A C_O center in rutile GeO2 in P42/mnm (defect charge -1, spin moment 1 μ_B, 1×10²⁰ defects per cm³, phonon-electron scattering not included) was studied in HSE06 (partly with r2SCAN force constants) + T-matrix and Boltzmann transport (remark: the same calculation in r2SCAN missed its lab check on dopants that give free carriers; leaves out scattering by the defect's spin or reorientation), where its mean phonon-defect scattering rate from the mass change alone (1.5 THz) equals 0.00044 ns⁻¹, its mean phonon-defect scattering rate from the mass change alone (2 THz) equals 0.0013 ns⁻¹, its mean phonon-defect scattering rate from the mass change alone (3 THz) equals 0.0061 ns⁻¹, its mean phonon-defect scattering rate from the mass change alone (4 THz) equals 0.017 ns⁻¹, its mean phonon-defect scattering rate from the mass change alone (6 THz) equals 0.097 ns⁻¹ and its mean phonon-defect scattering rate from the mass change alone (8 THz) equals 0.72 ns⁻¹. A Fe_Al center in AlN (defect conc. 1E20/cm3, q = +2, 3 unpaired e⁻, excl. free-carrier scattering) was studied in r2SCAN + T-matrix and Boltzmann transport (remark: this method missed its lab check on dopants that give free carriers; leaves out scattering by the defect's spin or reorientation; rough, as its electronic state depends on the k-points; the force constants are rough), where its mean phonon-defect scattering rate from the mass change alone (2 THz) equals 0.14 ns⁻¹, its mean phonon-defect scattering rate from the mass change alone (3 THz) equals 0.87 ns⁻¹, its mean phonon-defect scattering rate from the mass change alone (4 THz) equals 3.7 ns⁻¹, its mean phonon-defect scattering rate from the mass change alone (6 THz) equals 53 ns⁻¹, its mean phonon-defect scattering rate from the mass change alone (8 THz) equals 53 ns⁻¹ and its mean phonon-defect scattering rate from the mass change alone (12 THz) equals 41 ns⁻¹. Mg on Zn's site in ZnInGaO4 in R3m (ordered model, neutral, 1e20 defects/cm³) was studied in PBEsol (partly with r2SCAN force constants) + T-matrix and Boltzmann transport (remark: the same calculation in r2SCAN missed its lab check; the real, disordered material conducts heat much less well), where its mean phonon-defect scattering rate from the mass change alone (1.5 THz) equals 0.21 ns⁻¹. A Pd_Zn center in ZnO (defect conc. 1E20/cm3, q = +1, 3 unpaired e⁻, excl. free-carrier scattering) was studied in r2SCAN + T-matrix and Boltzmann transport (remark: this method missed its lab check on dopants that give free carriers; leaves out scattering by the defect's spin or reorientation), where its mean phonon-defect scattering rate from the mass change alone (1.5 THz) equals 0.51 ns⁻¹, its mean phonon-defect scattering rate from the mass change alone (2 THz) equals 2.5 ns⁻¹, its mean phonon-defect scattering rate from the mass change alone (3 THz) equals 17 ns⁻¹ and its mean phonon-defect scattering rate from the mass change alone (4 THz) equals 13 ns⁻¹. Mg on C's site in C in Fd-3m (neutral, 2 unpaired electrons, 1e20 defects/cm³) was studied in PBEsol (partly with r2SCAN force constants) + T-matrix and Boltzmann transport (remark: the same calculation in r2SCAN missed its lab check; leaves out scattering by the defect's spin or reorientation; rough, as its spin state depends on the k-points; sensitive to a small gap between the defect's levels), where its mean phonon-defect scattering rate from the mass change alone (4 THz) equals 0.050 ns⁻¹, its mean phonon-defect scattering rate from the mass change alone (6 THz) equals 0.29 ns⁻¹, its mean phonon-defect scattering rate from the mass change alone (8 THz) equals 1.1 ns⁻¹, its mean phonon-defect scattering rate from the mass change alone (12 THz) equals 11 ns⁻¹, its mean phonon-defect scattering rate from the mass change alone (16 THz) equals 64 ns⁻¹ and its mean phonon-defect scattering rate from the mass change alone (24 THz) equals 46 ns⁻¹. Within HSE06 (partly with r2SCAN force constants) + T-matrix and Boltzmann transport, Cr on Ga's site in α-Ga2O3 in R-3c (neutral, 3 unpaired electrons, 1e20 defects/cm³) (remark: the same calculation in r2SCAN missed its lab check; leaves out scattering by the defect's spin or reorientation) is found to have a mean phonon-defect scattering rate from the mass change alone (1.5 THz) of 0.016 ns⁻¹, a mean phonon-defect scattering rate from the mass change alone (2 THz) of 0.056 ns⁻¹, a mean phonon-defect scattering rate from the mass change alone (3 THz) of 0.38 ns⁻¹, a mean phonon-defect scattering rate from the mass change alone (4 THz) of 2.3 ns⁻¹, a mean phonon-defect scattering rate from the mass change alone (6 THz) of 7.0 ns⁻¹ and a mean phonon-defect scattering rate from the mass change alone (8 THz) of 9.8 ns⁻¹. A F_Te center in ZnTe (1E20 defects/cm3 of charge +1, F relaxes away from the ideal site, phonon scattering by carriers not included) was studied in HSE06 (partly with r2SCAN force constants) + T-matrix and Boltzmann transport (remark: the same calculation in r2SCAN missed its lab check on dopants that give free carriers), where its mean phonon-defect scattering rate from the mass change alone (0.5 THz) equals 0.062 ns⁻¹, its mean phonon-defect scattering rate from the mass change alone (1 THz) equals 1.1 ns⁻¹, its mean phonon-defect scattering rate from the mass change alone (1.5 THz) equals 7.9 ns⁻¹ and its mean phonon-defect scattering rate from the mass change alone (2 THz) equals 30 ns⁻¹. Within HSE06 (partly with r2SCAN force constants) + T-matrix and Boltzmann transport, a Rh_Si center in zinc-blende GeSi in F-43m (ordered structure, neutral charge state with 1 unpaired electron, defect concentration 1×10²⁰ cm⁻³) (remark: the same calculation in r2SCAN missed its lab check; leaves out scattering by the defect's spin or reorientation; rough, as its electronic state depends on the k-points; the real, disordered material conducts heat much less well) is found to have a mean phonon-defect scattering rate from the mass change alone (0.5 THz) of 0.010 ns⁻¹, a mean phonon-defect scattering rate from the mass change alone (1 THz) of 0.20 ns⁻¹, a mean phonon-defect scattering rate from the mass change alone (1.5 THz) of 1.4 ns⁻¹, a mean phonon-defect scattering rate from the mass change alone (2 THz) of 9.4 ns⁻¹, a mean phonon-defect scattering rate from the mass change alone (3 THz) of 45 ns⁻¹ and a mean phonon-defect scattering rate from the mass change alone (4 THz) of 21 ns⁻¹. An As_O center in baddeleyite-type HfO2 (1×10²⁰ cm⁻³ defects of net charge +5, arsenic displaced on relaxation to a quasi-interstitial position by the empty threefold oxygen site, scattering by free electrons and holes omitted) was studied in PBEsol (partly with r2SCAN force constants) + T-matrix and Boltzmann transport (remark: the same calculation in r2SCAN missed its lab check on dopants that give free carriers; the host's anharmonic force constants fit less well than usual), where its mean phonon-defect scattering rate from the mass change alone (1.5 THz) equals 0.19 ns⁻¹, its mean phonon-defect scattering rate from the mass change alone (2 THz) equals 0.82 ns⁻¹, its mean phonon-defect scattering rate from the mass change alone (3 THz) equals 21 ns⁻¹, its mean phonon-defect scattering rate from the mass change alone (4 THz) equals 13 ns⁻¹, its mean phonon-defect scattering rate from the mass change alone (6 THz) equals 26 ns⁻¹ and its mean phonon-defect scattering rate from the mass change alone (8 THz) equals 45 ns⁻¹.